Computed values

r2SCAN+rVV10 run on PmTaBr8 (P-1) (remark: 4f levels left out) finished: calculated least direct gap = 2.17 eV
r2SCAN run on NbSn (P2_13) finished: bulk modulus = 141 GPa
HSE06 run on TlMg2OsO6 (C2) finished: calculated band gap = 2.2 eV
r2SCAN+U run on Sr8ScAl3Ru4O24 (Pm-3m) finished: largest atomic moment = 1.57 μB, magnetisation = 0.00 T, lead of parallel spins over the best other order = -60 meV per magnetic atom